DFT results

r2SCAN + T-matrix and Boltzmann transport predicts that a lanthanum atom occupying an indium lattice site (LaIn) in ZnInGaO4 (space group R3m) (ordered model, neutral, 1e20 defects/cm³, averaged over directions) (remark: this method missed its lab check; the real, disordered material conducts heat much less well; probably a little high, from the phonon mesh) has a relative decrease in lattice thermal conductivity κL at 300 K of 11 % and an added lattice thermal resistivity Δ(1/κL) at 300 K of 5.0 m K/kW. r2SCAN + T-matrix and Boltzmann transport gives an interstitial nickel atom (Ni_i) in InP (neutral, 1e20 defects/cm³) (remark: this method missed its lab check) a relative decrease in lattice thermal conductivity κL at 300 K of 69 % and an added lattice thermal resistivity Δ(1/κL) at 300 K of 34 m K/kW. HSE06 (partly with r2SCAN force constants) + T-matrix and Boltzmann transport predicts that a carbon atom occupying an oxygen lattice site (CO) in bixbyite In2O3 (charge +4, C relaxed off the site, like an interstitial beside a vacancy, no free-carrier scattering, 1e20 defects/cm³) (remark: the same calculation in r2SCAN missed its lab check on dopants that give free carriers; the defect's scattering is probably a little low; the change in the bonds probably reaches beyond the atoms calculated; rough, as an atom is too loosely held to be harmonic) has a relative decrease in lattice thermal conductivity κL at 300 K of 32 % and an added lattice thermal resistivity Δ(1/κL) at 300 K of 37 m K/kW. HSE06 (partly with r2SCAN force constants) + T-matrix and Boltzmann transport predicts that P on Si's site in β-Si3N4 (space group P63/m) (charge -1, P relaxed off the site, like an interstitial beside a vacancy, no free-carrier scattering, 1e20 defects/cm³, averaged over directions) (remark: the same calculation in r2SCAN missed its lab check on dopants that give free carriers; the defect's scattering is probably a little low; this method makes the pure crystal's conductivity far too high; a defect's relative effect may be much too large) has a relative decrease in lattice thermal conductivity κL at 300 K of 45 %. HSE06 (partly with r2SCAN force constants) + T-matrix and Boltzmann transport predicts that a tantalum atom occupying an aluminum lattice site (TaAl) in zincblende AlP (space group F-43m) (neutral, 2 unpaired electrons, 1e20 defects/cm³) (remark: the same calculation in r2SCAN missed its lab check; leaves out scattering by the defect's spin or reorientation) has a relative decrease in lattice thermal conductivity κL at 300 K of 63 % and an added lattice thermal resistivity Δ(1/κL) at 300 K of 16 m K/kW. PBEsol (partly with r2SCAN force constants) + T-matrix and Boltzmann transport gives interstitial Au in 3C-SiC (space group F-43m) (charge +1, no free-carrier scattering, 1e20 defects/cm³) (remark: the same calculation in r2SCAN missed its lab check on dopants that give free carriers; the defect's scattering is probably a little low; from a small supercell, whose images affect the defect strongly) a relative decrease in lattice thermal conductivity κL at 300 K of 76 % and an added lattice thermal resistivity Δ(1/κL) at 300 K of 6.4 m K/kW. HSE06 (partly with r2SCAN force constants) + T-matrix and Boltzmann transport gives platinum on a lattice site (PtSi) in Si (charge +1, 1 unpaired electron, no free-carrier scattering, 1e20 defects/cm³) (remark: the same calculation in r2SCAN missed its lab check on dopants that give free carriers; leaves out scattering by the defect's spin or reorientation; rough, as its electronic state depends on the k-points) a relative decrease in lattice thermal conductivity κL at 300 K of 76 % and an added lattice thermal resistivity Δ(1/κL) at 300 K of 19 m K/kW. HSE06 (partly with r2SCAN force constants) + T-matrix and Boltzmann transport gives an oxygen atom occupying an arsenic lattice site (OAs) in zincblende BAs (charge -1, 2 unpaired electrons, O relaxed off the site, no free-carrier scattering, 1e20 defects/cm³) (remark: the same calculation in r2SCAN missed its lab check on dopants that give free carriers; leaves out scattering by the defect's spin or reorientation; from a small supercell, whose images affect the defect strongly) a relative decrease in lattice thermal conductivity κL at 300 K of 93 % and an added lattice thermal resistivity Δ(1/κL) at 300 K of 7.7 m K/kW. PBEsol (partly with r2SCAN force constants) + T-matrix and Boltzmann transport gives the Ga vacancy in monoclinic Ga2O3 (tetrahedral Ga site, charge -3, no free-carrier scattering, 1e20 defects/cm³, averaged over directions) (remark: the same calculation in r2SCAN missed its lab check on dopants that give free carriers; the defect's scattering is probably a little low; the change in the bonds probably reaches beyond the atoms calculated; probably a little high, from the phonon mesh; a lower structure may have been missed; this charge state may not be the stable one) a relative decrease in lattice thermal conductivity κL at 300 K of 27 % and an added lattice thermal resistivity Δ(1/κL) at 300 K of 22 m K/kW. HSE06 (partly with r2SCAN force constants) + T-matrix and Boltzmann transport predicts that an interstitial phosphorus atom (P_i) in MgO (charge +3, no free-carrier scattering, 1e20 defects/cm³) (remark: the same calculation in r2SCAN missed its lab check on dopants that give free carriers; the defect's scattering is probably a little low) has a relative decrease in lattice thermal conductivity κL at 300 K of 44 % and an added lattice thermal resistivity Δ(1/κL) at 300 K of 14 m K/kW. r2SCAN + T-matrix and Boltzmann transport predicts that boron on a lattice site (BC) in diamond (C) (neutral, 1 unpaired electron, 1e20 defects/cm³) (remark: this method missed its lab check; leaves out scattering by the defect's spin or reorientation; the change in the bonds probably reaches beyond the atoms calculated; rough, as its electronic state depends on the k-points; the force constants are rough; sensitive to a small gap between the defect's levels) has a relative decrease in lattice thermal conductivity κL at 300 K of 45 % and an added lattice thermal resistivity Δ(1/κL) at 300 K of 0.34 m K/kW. PBEsol (partly with r2SCAN force constants) + T-matrix and Boltzmann transport gives a cerium atom occupying an aluminum lattice site (CeAl) in AlN (charge +1, no free-carrier scattering, 1e20 defects/cm³, averaged over directions) (remark: the same calculation in r2SCAN missed its lab check on dopants that give free carriers; the defect's scattering is probably a little low) a relative decrease in lattice thermal conductivity κL at 300 K of 68 % and an added lattice thermal resistivity Δ(1/κL) at 300 K of 6.8 m K/kW.